First-principles data

compound; symmetry; case; functional; remark; result
tetragonal YPd4CuGa2; P4/mmm; -; HISS+SOC; -; density of states N(E) averaged over approximately EF ± 0.2 eV 0.384 states/eV per atom
orthorhombic GaAlNAs; P222_1; +2% (010) biaxial strain; OFR2; doubtful: the average over energy may be far from the value at the Fermi level itself, and can even change the other way; density of states N(E) averaged over approximately EF ± 0.2 eV 0.157 states/eV per atom
tetragonal CdSiN2; I-42d; -; HSE06; -; computed lowest direct band-gap energy E_dir 3.488 eV
triclinic Ta3NbSb4O4; P1; -; MACE-MPA-0 (machine-learned potential); without LO-TO splitting; ω_max(Γ) 538 cm⁻¹
tetragonal ordered PbS0.8Te0.2; I-4m2; -; SevenNet-0 (machine-learned potential); -; lowest optical phonon frequency at Γ (imaginary shown as negative) -40.39 cm⁻¹
rhombohedral Ca2Rh3Al; R-3m; -; AM05; -; density of states N(E) averaged over approximately EF ± 0.2 eV 0.518 states/eV per atom
rhombohedral Bi2CrAlO6; R3; in the Bi2CrGaO6 lattice; PBEsol; -; net magnetization 0.30 μ_B/atom
LaSc2In3; P4/mmm; -; HSE06; -; computed energy gap 0.00 eV